Calculated properties

Within B3LYP, rock-salt MgS is found to have a calculated band-gap energy of 4.19 eV.
MgCdTe2 (I-42d) was studied in PBE, where its calculated density equals 4.606 g/cc, its mean nearest-neighbour distance equals 2.829 Å, its a-axis length equals 6.556 Å, its length of lattice vector c equals 13.15 Å and its minimum Cd–neighbor distance d_min equals 2.868 Å.
MgSnO2 (P4mm, #99) was studied in LAK (remark: doubtful: it includes the strain energy of another functional's geometry), where its formation energy per atom equals -1.98 eV per atom.
Within PBE+D3(BJ), 1T-NbSe2 (-1.5% biaxial strain in the (0001) plane, other dimensions held) is found to have a min. optical phonon freq. at Γ (imag. as negative) of 152.8 cm⁻¹.